First-principles data

We ran LDA on In3PAs2 (Imm2, no. 44) (remark: doubtful: it includes the strain energy of another functional's geometry) and found that its E_f is -0.18 eV per atom. We ran revPBE on ordered Mg0.8Zn0.1Cd0.1O (C2/m, no. 12) (remark: doubtful: it includes the strain energy of another functional's geometry) and found that its E_f is -2.29 eV per atom. When a 2D sheet of ordered W0.5Mo0.5Te1.5S0.5 is calculated with PBE, the E_f is -0.29 eV per atom. We ran r2SCAN+SOC on B1 HfN (remark: doubtful: it includes the strain energy of another functional's geometry) and found that its E_f is -1.87 eV per atom. In the lab, HfN (Fm-3m) shows a formation enthalpy of -369.3 kJ/mol (298 K). When FePbGeTaO6 (F-43m) is calculated with BLYP (remark: doubtful), the E_f is -1.75 eV per atom. We ran PBE on ordered Sc0.5In0.5N (P4/mmm, no. 123) and found that its E_f is -0.71 eV per atom. When a sheet of Cd2SbPS6 (Cm) (1 layer) is calculated with PET-MAD-S 1.6+D3(BJ) (machine-learned potential), the E_f is -0.42 eV per atom. We ran r²SCAN on PdNiGe (P4/nmm, no. 129) and found that its E_f is -0.44 eV per atom. We ran PET-OMat-S (machine-learned potential) on Fe7WNi2 (Amm2, no. 38) and found that its E_f is 0.03 eV per atom. We ran PBEsol on Li3Ga2AlO6 (C2/m, no. 12) and found that its E_f is -2.32 eV per atom. When HfTaTe4 (P2/m, no. 10) is calculated with PBEsol (remark: doubtful: it includes the strain energy of another functional's geometry), the E_f is -0.54 eV per atom. We ran PBEsol on ordered Hf0.5ZrTi0.5N (Amm2, no. 38) and found that its E_f is -1.40 eV per atom. We ran PBE on CoMgZn3O5 (Imm2) and found that its E_f is -1.42 eV per atom. When TiPdGe (P-62m) is calculated with PBEsol, the E_f is -0.75 eV per atom. When t-HfO2 is calculated with SevenNet-l3i5+D3(BJ) (machine-learned potential), the E_f is -3.58 eV per atom. In the lab, HfO2 (monoclinic, P21/c) shows a formation enthalpy of -3.861 eV/atom (298 K, combustion calorimetry). When In2Ga4P2SbAs3 (P1, no. 1) is calculated with PET-OMAD-S (machine-learned potential), the E_f is -0.25 eV per atom. When Sn2W2S4TeSe3 (P3m1) is calculated with rVV10, the E_f is -0.24 eV per atom. When KMgZn3AsO3 (Amm2, no. 38) is calculated with WC, the E_f is -1.16 eV per atom. When Lu2GeSiO7 (Cm, no. 8) is calculated with MACE-MPA-0 (machine-learned potential), the E_f is -3.13 eV per atom. When ordered Hf0.5Zr0.5O2 (P21/m, no. 11) is calculated with LDA (remark: doubtful: it includes the strain energy of another functional's geometry), the E_f is -3.90 eV per atom. We ran PBEsol on ordered Mg0.5Cd0.5CuO2 (Pm, no. 6) and found that its E_f is -1.06 eV per atom. We ran r²SCAN on ordered WHf0.5Ti0.5O4 (Cmm2, no. 35) and found that its E_f is -2.69 eV per atom. When wurtzite AlSb is calculated with PBE+D3 (remark: doubtful: it includes the strain energy of another functional's geometry), the E_f is -0.17 eV per atom. As measured, AlSb (F-43m) has a formation enthalpy of -12.034 kcal/mol, or -0.26092 eV/atom (298 K). When BiSbAs2O10 (P-1, no. 2) is calculated with r²SCAN (remark: doubtful: it includes the strain energy of another functional's geometry), the E_f is -1.22 eV per atom. We ran LDA on Mg2ZnCd3O6 (Cm) and found that its E_f is -1.88 eV per atom. When TlGaTe2 (I4/mcm, no. 140) is calculated with PET-OMat-S (machine-learned potential), the E_f is -0.38 eV per atom. When NbW3Se4Te4 (Pm) is calculated with LDA (remark: doubtful: it includes the strain energy of another functional's geometry), the E_f is -0.37 eV per atom. When WMoC (I-4m2, no. 119) is calculated with PET-MAD-S 1.6 (machine-learned potential), the E_f is -0.02 eV per atom. We ran PET-OMAD-S (machine-learned potential) on Sn2SiGe3 (P3m1) and found that its E_f is 0.08 eV per atom. We ran LAK on PbSnTe2 (P4/mmm, no. 123) (remark: doubtful: it includes the strain energy of another functional's geometry) and found that its E_f is -0.30 eV per atom. We ran MACE-MPA-0+D3(BJ) (machine-learned potential) on NaLiTa2O6 (R3) and found that its E_f is -2.87 eV per atom. When TaVN2 (P-6, no. 174) is calculated with RPBE, the E_f is -0.94 eV per atom.